Simulation summary

We ran DFT (r2SCAN) on the Frank partial bounding an intrinsic stacking fault in CdTe (space group F-43m) (Burgers vector 1/3⟨111⟩, line along ⟨110⟩, fault plane (111), lowest core structure found, dipole array with cores 22 Å apart) (remark: not checked against measurements; a split core, whose energy depends on the cell) and found that its core energy (core radius b, mean of the Cd and Te cores) is 0.462 eV/Å and its line energy (core, elastic and stacking fault parts, mean of the Cd and Te cores) is 0.551 eV/Å.

When Al (space group Fm-3m) (in tension along [210], other stresses relaxed) is calculated with DFT-PBEsol (remark: the same calculation in r2SCAN missed its lab check), the ideal tensile strength (first peak of the true stress) is 5.54 GPa.

We ran r²SCAN on r²SCAN+rVV10 geometries on a surface Si atom (bonded to 2 Si and 4 Ti, and to Co of the adsorbate; level with the adsorbate-free surface's top heavy atom; one of 2 alike) beside intact adsorbed CoCp2 on clean C54 TiSi2(001) surface (coverage 0.64 per nm²) (remark: the thin slab distorts; the surface is metastable, as it has a lower form; partly dissociated, with a bond stretched by over 18%) and found that its Bader charge of Si (ground state) is -0.20 e, its Bader charge of Si (with the core hole, counting its charge) is -0.96 e and its range of the initial-state Si 2p3/2 shifts over the like atoms (highest less lowest) is 0.06 eV.

When an O vacancy holding two H in amorphous Ga-Zn oxide (Ga:Zn = 1:1) is calculated with hybrid DFT (HSE06) (remark: a learned potential made the glass; not checked against measurements), the standard deviation over sites of the lowest single-hop barrier (charge 0, H moves among the metals) is 0.58 eV, the standard deviation over sites of the lowest single-hop barrier (charge 0, from two H on metals to H2) is 0.31 eV and the standard deviation over sites of the lowest single-hop barrier (charge 0, from two H on metals to one H on metal and a hydroxyl) is 0.21 eV.